Relaxed structures from a DFT study of the ligand transfer F* + Hacac → acac* + HF, which hands acac to a top Si atom (originally bonded to 3 N and 1 F) on β-Si3N4(0001) with 6.0 F and 6.0 NH per nm²

They can include metastable forms and reference structures, such as a clean host or a free molecule. Learned potentials proposed many of the starting structures, and made any amorphous part.

A slab (C5F9H35N60O2Si45), relaxed in r2SCAN+rVV10 with the first 60 atoms held:
156
Lattice="13.1581 0 0 -6.5791 11.3953 0 0 0 27.5" pbc="T T F"
H 10.907 0.976 6
H 6.859 1.361 6
H 1.971 1.461 6
H 4.328 4.775 6
H 0.28 5.159 6
H 8.55 5.26 6
H -2.251 8.573 6
H 6.859 8.958 6
H 1.971 9.058 6
H 4.546 1.866 6.36
H -0.657 2.727 6.36
H 9.269 3.005 6.359
H -2.033 5.664 6.36
H 5.922 6.525 6.36
H 2.689 6.803 6.359
H 4.546 9.463 6.36
H -0.657 10.323 6.36
H -3.89 10.602 6.359
N 8.772 0 7.197
Si 10.487 0.212 7.197
Si 7.731 1.379 7.197
Si 1.52 2.207 7.197
N -0.203 2.392 7.197
N 4.609 2.426 7.197
N 8.752 2.779 7.197
N 2.193 3.798 7.197
Si 3.908 4.011 7.197
Si 1.152 5.177 7.197
Si 8.099 6.006 7.197
N -1.97 6.225 7.197
N 6.376 6.191 7.197
N 2.173 6.577 7.197
N -4.386 7.597 7.197
Si -2.672 7.809 7.197
Si 7.731 8.975 7.197
Si 1.52 9.804 7.197
N -0.203 9.989 7.197
N 4.609 10.023 7.197
N -4.406 10.375 7.197
N 4.386 0 8.649
N 10.985 1.02 8.649
N 1.97 1.372 8.649
N 6.783 1.406 8.649
Si 5.059 1.591 8.649
Si -1.152 2.42 8.649
Si 9.251 3.586 8.649
N -2.193 3.799 8.649
N 4.406 4.818 8.649
N 0.203 5.205 8.649
N 8.549 5.171 8.649
Si -1.52 5.389 8.649
Si 5.427 6.218 8.649
Si 2.672 7.384 8.649
N 4.386 7.597 8.649
N -2.173 8.617 8.649
N 1.97 8.969 8.649
N 6.782 9.003 8.649
Si 5.059 9.188 8.649
Si -1.152 10.017 8.649
Si -3.908 11.183 8.649
N 8.772 0 10.104
Si 10.488 0.202 10.092
Si 7.738 1.385 10.093
Si 1.51 2.211 10.092
N -0.219 2.387 10.104
N 4.623 2.415 10.106
N 8.755 2.794 10.103
N 2.193 3.798 10.103
Si 3.91 3.998 10.09
Si 1.16 5.183 10.093
Si 8.089 6.01 10.092
N -1.957 6.215 10.104
N 6.361 6.187 10.103
N 2.174 6.593 10.103
N -4.385 7.597 10.105
Si -2.668 7.8 10.093
Si 7.74 8.983 10.092
Si 1.509 9.807 10.092
N -0.218 9.983 10.104
N 4.623 10.013 10.104
N -4.402 10.391 10.104
N 10.95 1.029 11.536
N 1.994 1.398 11.534
N 6.794 1.372 11.538
N 4.367 4.83 11.528
N 0.214 5.17 11.538
N 8.572 5.196 11.536
N -2.206 8.625 11.537
N 1.993 8.994 11.537
N 6.794 8.967 11.536
Si 5.077 1.594 11.581
Si -1.163 2.408 11.57
Si 9.243 3.601 11.569
Si -1.502 5.387 11.57
Si 5.415 6.204 11.567
Si 2.664 7.399 11.57
Si 5.078 9.185 11.57
Si -1.162 10.006 11.571
Si -3.912 11.2 11.571
N 4.387 0.002 11.673
N -2.195 3.799 11.671
N 4.386 7.597 11.675
N -0.143 2.36 12.943
N 8.689 2.744 12.946
N 6.439 6.152 12.942
N -1.968 6.297 12.945
N 2.108 6.541 12.944
N -0.14 9.954 12.947
N 4.617 10.098 12.945
N -4.465 10.336 12.943
Si 10.467 0.229 12.98
Si 7.73 1.348 12.98
Si 1.543 2.215 12.98
N 4.623 2.509 12.953
Si 3.886 4.028 12.973
Si 1.15 5.145 12.983
Si 8.125 6.017 12.979
Si -2.691 7.827 12.982
Si 7.73 8.947 12.98
Si 1.546 9.814 12.981
N 2.194 3.794 13.136
N -4.384 7.595 13.136
N 2.197 11.393 13.133
H -0.604 2.588 13.815
H 9.157 3.007 13.804
H -1.945 5.771 13.81
H 5.974 6.422 13.8
H 2.574 6.805 13.803
H 4.64 9.573 13.811
H -0.602 10.23 13.805
H -4.03 10.628 13.81
H 4.638 2.026 13.851
F 2.018 1.366 14.239
F 4.335 4.923 14.219
F 10.924 1.073 14.255
F 6.78 1.322 14.258
F 0.196 5.135 14.263
F 8.613 5.197 14.26
F -2.23 8.661 14.259
F 6.77 8.92 14.254
F 2.046 8.996 14.256
H 6.425 3.846 15.573
O 4.154 2.361 15.891
H 2.642 2.579 16.101
O 1.859 3.11 16.487
C 4.629 3.316 16.558
C 6.114 3.519 16.568
H 6.609 2.567 16.756
H 0.822 5.474 17.001
C 2.41 4.091 17.164
C 3.777 4.22 17.256
H 6.428 4.262 17.299
C 1.44 5.029 17.784
H 4.197 5.041 17.818
H 1.942 5.815 18.343
H 0.769 4.48 18.447

A slab (C5F9H35N60O2Si45), relaxed in r2SCAN+rVV10 with the first 60 atoms held:
156
Lattice="13.1581 0 0 -6.5791 11.3953 0 0 0 27.5" pbc="T T F"
H 10.907 0.976 6
H 6.859 1.361 6
H 1.971 1.461 6
H 4.328 4.775 6
H 0.28 5.159 6
H 8.55 5.26 6
H -2.251 8.573 6
H 6.859 8.958 6
H 1.971 9.058 6
H 4.546 1.866 6.36
H -0.657 2.727 6.36
H 9.269 3.005 6.359
H -2.033 5.664 6.36
H 5.922 6.525 6.36
H 2.689 6.803 6.359
H 4.546 9.463 6.36
H -0.657 10.323 6.36
H -3.89 10.602 6.359
N 8.772 0 7.197
Si 10.487 0.212 7.197
Si 7.731 1.379 7.197
Si 1.52 2.207 7.197
N -0.203 2.392 7.197
N 4.609 2.426 7.197
N 8.752 2.779 7.197
N 2.193 3.798 7.197
Si 3.908 4.011 7.197
Si 1.152 5.177 7.197
Si 8.099 6.006 7.197
N -1.97 6.225 7.197
N 6.376 6.191 7.197
N 2.173 6.577 7.197
N -4.386 7.597 7.197
Si -2.672 7.809 7.197
Si 7.731 8.975 7.197
Si 1.52 9.804 7.197
N -0.203 9.989 7.197
N 4.609 10.023 7.197
N -4.406 10.375 7.197
N 4.386 0 8.649
N 10.985 1.02 8.649
N 1.97 1.372 8.649
N 6.783 1.406 8.649
Si 5.059 1.591 8.649
Si -1.152 2.42 8.649
Si 9.251 3.586 8.649
N -2.193 3.799 8.649
N 4.406 4.818 8.649
N 0.203 5.205 8.649
N 8.549 5.171 8.649
Si -1.52 5.389 8.649
Si 5.427 6.218 8.649
Si 2.672 7.384 8.649
N 4.386 7.597 8.649
N -2.173 8.617 8.649
N 1.97 8.969 8.649
N 6.782 9.003 8.649
Si 5.059 9.188 8.649
Si -1.152 10.017 8.649
Si -3.908 11.183 8.649
N 8.772 0 10.101
Si 10.488 0.203 10.09
Si 7.739 1.385 10.091
Si 1.509 2.212 10.09
N -0.218 2.39 10.104
N 4.622 2.417 10.103
N 8.753 2.795 10.103
N 2.194 3.799 10.105
Si 3.91 4.002 10.092
Si 1.16 5.184 10.092
Si 8.089 6.008 10.092
N -1.958 6.213 10.105
N 6.361 6.184 10.104
N 2.179 6.591 10.104
N -4.386 7.596 10.104
Si -2.669 7.798 10.092
Si 7.739 8.981 10.091
Si 1.511 9.808 10.092
N -0.218 9.985 10.104
N 4.62 10.012 10.107
N -4.401 10.388 10.103
N 10.941 1.036 11.528
N 2.001 1.399 11.529
N 6.792 1.37 11.534
N 4.371 4.83 11.536
N 0.215 5.169 11.537
N 8.574 5.195 11.536
N -2.207 8.624 11.536
N 1.998 8.995 11.536
N 6.794 8.964 11.535
Si 5.077 1.588 11.568
Si -1.162 2.406 11.573
Si 9.244 3.599 11.57
Si -1.502 5.385 11.571
Si 5.418 6.208 11.57
Si 2.669 7.401 11.57
Si 5.078 9.192 11.58
Si -1.161 10.003 11.57
Si -3.913 11.198 11.568
N 4.386 -0.001 11.674
N -2.194 3.798 11.674
N 4.389 7.6 11.675
N -0.137 2.347 12.943
N 4.616 2.502 12.943
N 8.681 2.744 12.944
N 6.44 6.15 12.945
N -1.961 6.297 12.947
N 2.111 6.541 12.944
N -0.141 9.945 12.944
N -4.473 10.34 12.944
Si 10.46 0.237 12.975
Si 7.725 1.348 12.978
Si 1.547 2.216 12.971
Si 3.887 4.029 12.979
Si 1.149 5.15 12.982
Si 8.127 6.013 12.98
Si -2.689 7.824 12.98
Si 7.732 8.941 12.975
Si 1.547 9.812 12.982
N 4.631 10.116 12.953
N 2.194 3.797 13.138
N -4.381 7.593 13.131
N 2.191 11.392 13.125
H 4.64 1.976 13.807
H -0.582 2.552 13.833
H 9.149 3.005 13.804
H -1.939 5.769 13.811
H 5.976 6.408 13.807
H 2.539 6.839 13.811
H 4.769 9.661 13.849
H -0.607 10.184 13.81
H -4.038 10.63 13.81
F 10.884 1.125 14.226
F 2.075 1.393 14.234
F 6.765 1.32 14.252
F 4.344 4.863 14.262
F 0.201 5.134 14.264
F 8.624 5.199 14.258
F -2.236 8.667 14.258
F 6.775 8.901 14.25
F 2.036 8.991 14.257
H 12.369 1.084 15.916
O -0.375 2.022 16.016
H 1.865 3.46 16.078
O 5.771 10.985 16.173
C 0.693 1.841 16.767
H 6.57 8.737 16.915
C 6.8 10.858 16.874
C 1.48 3.072 17.026
H -4.908 9.296 17.12
C 1.023 0.592 17.23
H 0.831 3.845 17.443
C 7.205 9.497 17.362
H 2.31 2.883 17.701
H 1.907 0.463 17.838
H 7.116 9.455 18.451

A slab (C5F9H35N60O2Si45), relaxed in r2SCAN+rVV10 with the first 60 atoms held:
156
Lattice="13.1581 0 0 -6.5791 11.3953 0 0 0 27.5" pbc="T T F"
H 10.907 0.976 6
H 6.859 1.361 6
H 1.971 1.461 6
H 4.328 4.775 6
H 0.28 5.159 6
H 8.55 5.26 6
H -2.251 8.573 6
H 6.859 8.958 6
H 1.971 9.058 6
H 4.546 1.866 6.36
H -0.657 2.727 6.36
H 9.269 3.005 6.359
H -2.033 5.664 6.36
H 5.922 6.525 6.36
H 2.689 6.803 6.359
H 4.546 9.463 6.36
H -0.657 10.323 6.36
H -3.89 10.602 6.359
N 8.772 0 7.197
Si 10.487 0.212 7.197
Si 7.731 1.379 7.197
Si 1.52 2.207 7.197
N -0.203 2.392 7.197
N 4.609 2.426 7.197
N 8.752 2.779 7.197
N 2.193 3.798 7.197
Si 3.908 4.011 7.197
Si 1.152 5.177 7.197
Si 8.099 6.006 7.197
N -1.97 6.225 7.197
N 6.376 6.191 7.197
N 2.173 6.577 7.197
N -4.386 7.597 7.197
Si -2.672 7.809 7.197
Si 7.731 8.975 7.197
Si 1.52 9.804 7.197
N -0.203 9.989 7.197
N 4.609 10.023 7.197
N -4.406 10.375 7.197
N 4.386 0 8.649
N 10.985 1.02 8.649
N 1.97 1.372 8.649
N 6.783 1.406 8.649
Si 5.059 1.591 8.649
Si -1.152 2.42 8.649
Si 9.251 3.586 8.649
N -2.193 3.799 8.649
N 4.406 4.818 8.649
N 0.203 5.205 8.649
N 8.549 5.171 8.649
Si -1.52 5.389 8.649
Si 5.427 6.218 8.649
Si 2.672 7.384 8.649
N 4.386 7.597 8.649
N -2.173 8.617 8.649
N 1.97 8.969 8.649
N 6.782 9.003 8.649
Si 5.059 9.188 8.649
Si -1.152 10.017 8.649
Si -3.908 11.183 8.649
N 8.772 0 10.104
Si 10.488 0.203 10.09
Si 7.738 1.386 10.092
Si 1.51 2.212 10.09
N -0.219 2.386 10.106
N 4.623 2.418 10.103
N 8.755 2.794 10.104
N 2.193 3.799 10.102
Si 3.909 4.001 10.091
Si 1.159 5.184 10.093
Si 8.09 6.009 10.092
N -1.959 6.214 10.105
N 6.361 6.185 10.103
N 2.176 6.593 10.104
N -4.386 7.596 10.104
Si -2.67 7.799 10.092
Si 7.739 8.982 10.092
Si 1.509 9.808 10.092
N -0.219 9.984 10.105
N 4.62 10.013 10.103
N -4.403 10.39 10.105
N 10.948 1.029 11.533
N 2.006 1.403 11.528
N 6.791 1.372 11.535
N 4.371 4.829 11.534
N 0.213 5.17 11.537
N 8.577 5.196 11.536
N -2.213 8.628 11.536
N 1.994 8.995 11.536
N 6.79 8.964 11.534
Si 5.074 1.591 11.57
Si -1.155 2.403 11.581
Si 9.247 3.6 11.57
Si -1.503 5.386 11.571
Si 5.417 6.205 11.568
Si 2.664 7.399 11.57
Si 5.076 9.186 11.569
Si -1.165 10.004 11.571
Si -3.917 11.2 11.574
N 4.385 0.001 11.676
N -2.19 3.796 11.677
N 4.386 7.597 11.674
N -0.13 2.338 12.95
N 4.618 2.507 12.944
N 8.686 2.743 12.944
N 6.44 6.148 12.943
N -1.97 6.3 12.943
N 2.107 6.545 12.944
N -0.146 9.944 12.947
N 4.611 10.099 12.944
N -4.485 10.345 12.948
Si 10.455 0.228 12.969
Si 7.723 1.351 12.979
Si 1.556 2.222 12.974
Si 3.886 4.033 12.98
Si 1.145 5.15 12.984
Si 8.127 6.015 12.979
Si -2.695 7.828 12.982
Si 7.723 8.948 12.979
Si 1.54 9.812 12.979
N 2.195 3.804 13.131
N 8.77 7.598 13.134
N 2.186 11.392 13.13
H 4.608 1.972 13.804
H 9.144 3.014 13.806
H -1.916 5.785 13.813
H 5.971 6.385 13.808
H 2.549 6.827 13.81
H 4.615 9.57 13.807
H -0.614 10.185 13.812
H -4.103 10.664 13.83
H -0.557 2.535 13.852
F 10.895 1.083 14.24
F 2.125 1.398 14.217
F 6.754 8.909 14.249
F 6.771 1.328 14.259
F 4.345 4.878 14.253
F 0.186 5.141 14.255
F 8.623 5.2 14.259
F -2.233 8.662 14.26
F 2.044 8.999 14.257
O -0.089 2.091 15.935
H 0.834 0.822 15.959
H 10.937 3.401 16.128
O -5.556 11.265 16.262
C 12.11 1.693 16.636
H 6.747 8.83 16.728
H 10.002 2.071 16.876
C 10.948 2.612 16.879
C 6.567 10.92 16.998
C 12.103 0.39 17.218
C 6.639 9.542 17.548
H 11.263 0.069 17.818
H 11.061 3.079 17.861
H 5.756 9.3 18.134
H 7.529 9.447 18.175

A slab (C5F8H34N60O2Si45), relaxed in r2SCAN+rVV10 with the first 60 atoms held:
154
Lattice="13.1581 0 0 -6.5791 11.3953 0 0 0 27.5" pbc="T T F"
H 10.907 0.976 6
H 6.859 1.361 6
H 1.971 1.461 6
H 4.328 4.775 6
H 0.28 5.159 6
H 8.55 5.26 6
H -2.251 8.573 6
H 6.859 8.958 6
H 1.971 9.058 6
H 4.546 1.866 6.36
H -0.657 2.727 6.36
H 9.269 3.005 6.359
H -2.033 5.664 6.36
H 5.922 6.525 6.36
H 2.689 6.803 6.359
H 4.546 9.463 6.36
H -0.657 10.323 6.36
H -3.89 10.602 6.359
N 8.772 0 7.197
Si 10.487 0.212 7.197
Si 7.731 1.379 7.197
Si 1.52 2.207 7.197
N -0.203 2.392 7.197
N 4.609 2.426 7.197
N 8.752 2.779 7.197
N 2.193 3.798 7.197
Si 3.908 4.011 7.197
Si 1.152 5.177 7.197
Si 8.099 6.006 7.197
N -1.97 6.225 7.197
N 6.376 6.191 7.197
N 2.173 6.577 7.197
N -4.386 7.597 7.197
Si -2.672 7.809 7.197
Si 7.731 8.975 7.197
Si 1.52 9.804 7.197
N -0.203 9.989 7.197
N 4.609 10.023 7.197
N -4.406 10.375 7.197
N 4.386 0 8.649
N 10.985 1.02 8.649
N 1.97 1.372 8.649
N 6.783 1.406 8.649
Si 5.059 1.591 8.649
Si -1.152 2.42 8.649
Si 9.251 3.586 8.649
N -2.193 3.799 8.649
N 4.406 4.818 8.649
N 0.203 5.205 8.649
N 8.549 5.171 8.649
Si -1.52 5.389 8.649
Si 5.427 6.218 8.649
Si 2.672 7.384 8.649
N 4.386 7.597 8.649
N -2.173 8.617 8.649
N 1.97 8.969 8.649
N 6.782 9.003 8.649
Si 5.059 9.188 8.649
Si -1.152 10.017 8.649
Si -3.908 11.183 8.649
Si 10.487 0.199 10.091
Si 7.738 1.385 10.094
Si 1.51 2.208 10.096
N -0.218 2.386 10.1
N 4.623 2.418 10.099
N 8.758 2.792 10.101
N 2.194 3.796 10.11
Si 3.913 3.998 10.094
Si 1.163 5.184 10.091
Si 8.088 6.012 10.092
N -1.956 6.215 10.102
N 6.359 6.187 10.106
N 2.177 6.595 10.107
N -4.385 7.599 10.107
Si -2.667 7.801 10.095
Si 7.739 8.985 10.093
Si 1.505 9.806 10.095
N -0.22 9.98 10.102
N 4.621 10.01 10.106
N -4.407 10.394 10.099
N 2.192 11.394 10.106
N 10.953 1.023 11.536
N 1.974 1.39 11.55
N 6.795 1.384 11.541
N 4.376 4.816 11.545
N 0.218 5.172 11.537
N 8.573 5.197 11.534
N -2.196 8.616 11.544
N 1.975 8.996 11.548
N 6.798 8.979 11.543
N 4.385 0.002 11.629
Si 5.076 1.587 11.566
Si -1.167 2.404 11.558
Si 9.248 3.605 11.562
Si -1.499 5.384 11.562
Si 5.414 6.202 11.573
Si 2.66 7.408 11.574
Si 5.08 9.186 11.573
Si -1.164 10.008 11.571
Si -3.909 11.196 11.566
N -2.19 3.798 11.658
N 4.384 7.598 11.677
N -0.156 2.374 12.942
N 4.597 2.472 12.947
N 8.71 2.747 12.937
N 6.438 6.152 12.947
N -1.969 6.279 12.94
N 4.609 10.096 12.948
N -4.426 10.318 12.939
Si 10.457 0.228 12.98
Si 7.731 1.367 12.987
Si 1.531 2.221 12.987
Si 3.893 4.006 12.986
Si 1.153 5.153 12.978
Si 8.125 6.014 12.98
N 2.109 6.546 12.95
Si -2.684 7.812 12.986
Si 7.746 8.949 12.982
Si 1.516 9.827 12.99
N -0.164 9.991 12.958
N 8.767 0.005 13.139
N 2.192 3.798 13.148
N -4.381 7.588 13.138
H -3.84 10.536 13.742
H 4.487 1.855 13.752
H -0.623 2.719 13.77
H 9.123 3.053 13.807
H -1.953 5.752 13.803
H 5.973 6.394 13.813
H 2.563 6.823 13.811
H 4.606 9.56 13.806
H -0.646 10.375 13.774
F 10.929 1.061 14.262
O 2.094 1.352 14.277
F 6.819 1.394 14.286
F 4.346 4.855 14.261
F 0.194 5.12 14.26
F 8.619 5.191 14.256
F -2.219 8.595 14.29
F 6.784 8.937 14.259
F 2.026 9.005 14.262
O 4.4 0.006 14.764
C 1.913 1.308 15.591
H -0.201 1.493 15.694
H 0.676 3.023 15.828
C 4.024 0.011 15.94
C 0.688 1.967 16.12
C 2.808 0.661 16.387
H -0.731 10.533 16.625
C -1.748 10.68 16.984
H -2.2 9.698 17.149
H 0.641 1.903 17.204
H 2.584 0.633 17.445
H -1.745 11.207 17.939
